r2SCAN gives the Σ25 (430)[001] symmetric tilt grain boundary in fluorite NiSi2 (remark: not checked against measurements) a grain-boundary energy γ_GB of 0.871 J m⁻² and an interface excess volume per area of 0.16 angstrom.

B2GP-PLYP-D3(BJ)//ωB97X-D3(BJ) predicts that gaseous Ge(SH)2 (name: bis(sulfanyl)germanium) (remark: not checked against measurements) has a vertical ionisation energy (VIE) of 9.23 eV, an IE_ad of 8.91 eV, an electron affinity (vertical) of 0.53 eV, an EA_adiab of 0.87 eV and a vertical detachment energy of the anion of 1.38 eV.

transition-state theory on optB88-vdW//r2SCAN+rVV10 gives tetrakis(dimethylamido)hafnium adsorbed on Ru(0001) (clean surface) (10 Pa gas pressure, 1.01 nm² cell) (remark: not checked against measurements; crowded by its periodic images) a log10 θ_eq of the intact molecule at 250 °C, neglecting reactions of 0.0.

HSE06 on r2SCAN geometries predicts that a Ga atom (neighbours O at 1.83, 1.89 and 1.89 Å; H at 1.62 Å; nearest metal Zn at 3.13 Å; 1.62 Å from the defect) at an O vacancy holding one H (charge -1; as H on metal; the missing O was bonded to 1 In, 1 Ga and 1 Zn; nearest metals Ga at 1.8 Å, Zn at 2.1 Å, In at 2.7 Å, In at 3.0 Å and Zn at 3.0 Å) in a-In–Ga–Zn–O with cation ratio In:Ga:Zn = 5:1:6 (remark: such values missed their lab check; a learned potential made the glass; it may ionize in a larger cell; metals trap two of the electrons, and in HSE06 such forms are almost never as stable as charge +1; includes a lasting rearrangement of the glass; the sign means little, as η is near 1) has a ⁷¹Ga quadrupole coupling C_Q (eQV_zz/h) of -18.7 MHz and an EFG asymmetry parameter η of 0.97.

HSE06 on r2SCAN geometries gives a Zn atom (bonded to 4 O; 3.42 Å from the defect) at interstitial H (charge -1; as H on metal; nearest metals Zn at 1.6 Å, In at 2.0 Å, Ga at 2.9 Å, Ga at 3.1 Å and In at 3.3 Å) in a-InGaZnO4 (low density, 5.24 g/cc) (remark: such values missed their lab check; a learned potential made the glass; usually not the lowest form at this charge) a ⁶⁷Zn NMR quadrupolar coupling parameter C_Q of 18.4 MHz.

PBE0-D3(BJ)//ωB97X-D3(BJ) gives the gas-phase dissociative electron attachment e⁻ + Al(tBu)Cl2 → Al(tBu)Cl + Cl⁻ (remark: not checked against measurements) a minimum energy thermochemically required for the reaction at 0 K of 1.39 eV.

r2SCAN+rVV10 predicts that a free-standing (110) film of 8 cation layers cut from polar orthorhombic (Pca21) HfO2 (polar axis c, with 3 HF taken up on each face per 36 Å² cell) (remark: not checked against measurements; sensitive to the arrangement of H) has a vacuum-level difference ΔE_vac between the two sides (absolute value) of 0.00 eV and an ionization energy shift with respect to the bare film (referenced to the bulk band edge, average of both faces) of 1.66 eV.

r2SCAN+rVV10 gives the reaction C2H2(g) → C2H2* (addition to dangling bonds; one C atom bonds to each site) at two neighbouring top atoms (bare C and bare C) on otherwise H-covered diamond(111) (0.88 nm² cell) a minimum length of the two newly formed C-C bonds in the product state of 1.54 angstrom and a newly formed C–C bond length in the product (longer of two) of 1.54 angstrom.

ωB97M-V//r2SCAN+rVV10 predicts that SiMe3Cl adsorbed on amorphous SiO2 with 4.1 F per nm² (non-dissociative adsorption, θ = 0.69 nm⁻²) (remark: not checked against measurements; one small patch, and a learned potential made the glass; the surface is metastable, as it has a lower form) has an energy of adsorption, negative when adsorption is favorable of -0.58 eV.

rev-vdW-DF2 predicts that SiH2(NHtBu)2 adsorbed on bare Ir(111) (coverage 0.63 per nm², reacted: split into SiC8H20N2 (on Ir) and 2 × H (on Ir), 2 Si-H bonds opened) (remark: the same calculation in r2SCAN+rVV10 missed its lab check; other products may be lower) has a reaction energy for chemisorption from the gas, with reaction at the surface (negative = exothermic) of -3.91 eV.

transition-state theory on r2SCAN+rVV10 predicts that the reaction C6H11O* + H* → C6H12O at a full inhibitor layer of 3-hexyne (bound by hexyne + H* → C6H11*; 2.7 per nm²) on native oxide of molybdenum, modeled as amorphous MoO3 with 4.1 OH per nm² (supercell area of 1.46 nm²) (remark: this method missed its lab check on layers' densities and losses; one patch of a glass that a learned potential made; the reference surface relaxed to a lower form) has an Arrhenius parameter E_a for the forward rate constant at 250 °C of 1.20 eV, a log10 of the forward Arrhenius prefactor in s⁻¹ at 250 °C of 12.9, a log10 k_fwd (k_fwd in s⁻¹) at 250 °C of 1.3, a log10 of the reverse rate constant in s⁻¹ at 250 °C of 9.6, an activation energy from the local Arrhenius slope for gaseous product desorption at 250 °C of 1.75 eV and a log10 of the attempt frequency for desorption of the volatile product in s⁻¹ at 250 °C of 18.9.

a collision-limit estimate on PBE0-D3(BJ) with Lindemann falloff predicts that the gas-phase reaction MoI4 → MoI3 + I (remark: not checked against measurements) has a log10 of an upper bound on the rate constant in s⁻¹ at 300 °C, in 100 Pa of N2 of -5.0.

ωB97X-D3(BJ) predicts that the product complex of the gas-phase silylation Cu(acac)2 + SiH4 → Cu(SiH3)(acac) + Hacac (doublet; Hacac: acetylacetone (enol), acac: acetylacetonate) has a Cu–O distance (bond broken in the reaction) of 2.09 angstrom, a MBO of the Cu–O bond that breaks in the reaction of 0.28, a H–Si distance (bond broken in the reaction) of 4.15 angstrom, a MBO of the H–Si bond that breaks in the reaction of 0.00, a d(Cu–Si) for the bond formed by the reaction of 2.33 angstrom and a Cu–Si Mayer BO (bond made in the reaction) of 0.88.

PBE0-D3(BJ)//ωB97X-D3(BJ) gives the gas-phase dissociative electron attachment e⁻ + InH2(OEt) → InH(OEt) + H⁻ (remark: not checked against measurements) a minimum energy thermochemically required for the reaction at 0 K of 2.22 eV.

PBEsol predicts that the densely packed, square-faceted A step on the (111) facet of cobalt disilicide (CoSi2) (fluorite structure, unreconstructed, terrace ending in a whole Si-Co-Si layer, one layer high, from the vicinal (112) surface with terraces 8.7 Å wide, third lowest-energy edge termination in PBEsol at midway chemical potentials, whose least coordinated atom is Co with 4 neighbours, with 1 fewer Si atom per period than the crystal and its terraces would have, mean over the Co atoms with 7 neighbours within 2.76 Å) has an outward relaxation perpendicular to the vicinal surface relative to the bulk-terminated position of 0.03 angstrom, a mean bond strain with respect to the bulk crystal of -0.5 % and a centroid of the occupied d-projected DOS with respect to E_F of -2.21 eV.

a collision-limit estimate on ωB97M-V//PBE0-D3(BJ) predicts that the gas-phase reaction Zr(OMe)4(py) → Zr(OMe)4 + pyridine (py: pyridine) (remark: not checked against measurements) has a log₁₀ of the upper-bound high-pressure-limit rate coefficient in s⁻¹ at 200 °C of 11.4 and a log₁₀ of the upper-bound high-pressure-limit rate coefficient in s⁻¹ at 300 °C of 12.6.

r2SCAN+rVV10 gives the reaction O-H* + MoCp2H2 → O-MoH(C5H5)2* + H2 (MoCp2H2 = bis(cyclopentadienyl)dihydridomolybdenum) on hydroxylated monoclinic ZrO2(-111), with 4.5 bridging OH per nm² (1.33 nm² cell) (remark: this method missed its lab check on barriers; includes a rearrangement of the surface) an E_TS − E_IS, with the adsorbed state as initial state (IS) of 2.04 eV.

r2SCAN+rVV10 gives cation-codoped polar orthorhombic HfO2 containing In (12.5% of cation sites) and Ta (12.5% of cation sites) (fully relaxed Hf24In4Ta4O64 supercell, one special quasi-random structure) an In effective coordination number of 6.5, a mean bond length around In of 2.191 angstrom, a Hf effective coordination number of 6.7, a mean bond length around Hf of 2.130 angstrom, a Ta effective coordination number of 6.5 and a mean bond length around Ta of 2.041 angstrom.

scalar-relativistic CCSD(T) predicts that a pair of neutral Ga and Br atoms in vacuum (lowest potential curve found, separated-atom asymptote set to zero) (remark: not checked against measurements) has an energy relative to the separated atoms at R = 0.35 Å of 4751.8 eV, an energy relative to the separated atoms at R = 0.4 Å of 3305.6 eV, an energy relative to the separated atoms at R = 0.45 Å of 2376.7 eV, an energy relative to the separated atoms at R = 0.5 Å of 1729.5 eV, an energy relative to the separated atoms at R = 0.6 Å of 977.4 eV and an energy relative to the separated atoms at R = 0.7 Å of 556.9 eV.

r2SCAN-D4//PBE0-D3(BJ) gives the gas-phase reaction LaMeCl2 → LaCl2 + Me (remark: not checked against measurements) a bond dissociation enthalpy, ΔH_298 of 256.7 kJ/mol.

rev-vdW-DF2 gives Hf in place of one Si atom in the top plane of the Ru/Si-terminated CsCl-type RuSi(110) surface a h_Hf above the clean-surface top atomic plane of 0.19 angstrom, a Hf offset from the lattice site of 0.19 angstrom, a nearest Hf–Ru separation of 2.68 angstrom, a nearest Hf–Si separation of 2.89 angstrom, an atoms-in-molecules (AIM) charge of hafnium of 1.42 e and a maximum host-atom displacement of 0.16 angstrom.

r2SCAN+rVV10 predicts that H2 adsorbed on a full inhibitor layer of ethanethiol (bound by EtSH → C2H5S* + ½ H2; 6.1 per nm²) on Cu(111) (clean surface) (supercell area of 1.48 nm²) (remark: this method missed its lab check on layers' densities and losses) has a molecular E_ads, negative for exothermic adsorption of -0.03 eV.

PBE0-D3(BJ)/SMD//B3LYP-D4 predicts that the wet-chemical oxidation of silicon by an aqueous HF/H2O2 mixture as modeled at the Si-Si bond of the Si(OH)3-SiH3 cluster (extra explicit H2O: 3, etchant: 1 M and preassociated, oxidation: multistep) (remark: this method missed its lab check) has a relative Gibbs energy of the pre-reactive complex (25 °C, separated reactants as zero) of 8.8 kJ/mol, a G_rel of the Si–O bond-forming, H-transfer transition state TS1 (25 °C, zero at separated reactants) of 65.6 kJ/mol, a free energy of the adduct intermediate relative to the isolated reactants at 25 °C of 60.8 kJ/mol, a ΔG‡ of TS2 measured from the separated reactants at 25 °C (Si–O formation with Si–Si and O–O scission and 2 H transfers) of 79.5 kJ/mol and a ΔG_PC relative to isolated reactants (T = 25 °C) of -521.9 kJ/mol.

PW6B95-D3(BJ)//ωB97X-D3(BJ) predicts that the reactant complex (RC) for the abstraction ZrF4(g) + H(g) → ZrF3(g) + HF(g) (spin-1/2 state) (remark: not checked against measurements) has an enthalpy at 298 K with respect to the infinitely separated reactants of 0.6 kJ/mol.

r2SCAN gives Cl at the Mo(110)/TiN(111) coincidence interface with Ti-terminated TiN (area per solute 0.98 nm², supercell with 14:13 surface cells, rotation angle 0.8°, in-plane strains in TiN of 0.2% and -2.7%) (remark: not checked against measurements; an idealized interface, with no sites tried inside the TiN) a minimum segregation energy over all sites, relative to a substitutional site in bulk Mo (negative if bound) of -1.62 eV.

HSE06 gives interstitial H near the interface of SiO2 on the polar faces of 4H-SiC (1.2 Å into the amorphous SiO2 from interface 1, the Si face, (0001), of 4H-SiC against SiO2, bonded to 1 C at charge +2, bonded to 1 Si at charge -1) (remark: one site in one model; this method missed its lab check) an isotropic part of the C-13 hyperfine tensor on the atom with the most spin, charge state +2 of 71.0 MHz.

LAK on r2SCAN geometries gives an O atom (bonded to 3 In; 3.40 Å from the defect) at an O vacancy holding one H (charge -1; as H on metal; the missing O was bonded to 3 In; nearest metals In at 1.4 Å, In at 1.9 Å, In at 2.3 Å, In at 3.1 Å and In at 3.8 Å) in non-crystalline In2O3 (remark: such values missed their lab check; a learned potential made the glass; metals trap two of the electrons, and in HSE06 such forms are almost never as stable as charge +1) a ¹⁷O C_Q of 5.07 MHz.

HISS gives interstitial O in amorphous In-Ga oxide (In:Ga = 1:5) (mean over sites) (remark: a learned potential made the glass; not checked against measurements, and a related check on crystals missed) a (0/2-) thermodynamic transition level below the conduction band edge of 1.75 eV and a (0/2-) thermodynamic transition level above the valence band edge of 2.37 eV.

rev-vdW-DF2 gives an adlayer of CH3 on Al-terminated θ-CuAl2(001) (1.46 nm² cell) (remark: at best metastable in rev-vdW-DF2; may be far too high, as forms that rebuild the surface were set aside) a work function at an adsorbate density of 10.9 nm⁻² of 4.63 eV and an adsorbate Bader charge, averaged over the adlayer, at 10.9 adsorbates/nm² of -0.67 e.

RPBE//rev-vdW-DF2 gives the reaction CH* → C* + H* on Ni/Si-terminated NiSi(111) precovered with 7.8 Si per nm² (A = 1.16 nm²) a transition-state destabilisation relative to the clean surface, both energies referenced to the gas (positive = less stable) of 0.15 eV.

RPBE//rev-vdW-DF2 gives NH3 adsorbed on ethylbenzene-precovered Mo(110) (1.1 PhEt/nm²) (1.75 nm² cell, PhEt: ethylbenzene) (remark: the same calculation in rev-vdW-DF2 missed its lab check on clean surfaces; the clean surface's cell may differ in width) an adsorption energy difference from the bare surface (positive if weaker) of 0.10 eV.

B2GP-PLYP-D3(BJ)//ωB97X-D3(BJ) predicts that the electron-attachment-induced cleavage of vapor-phase LuH2 into neutral LuH and the atomic hydrogen anion (remark: not checked against measurements) has a minimum energy thermochemically required for the reaction at 0 K of 1.65 eV.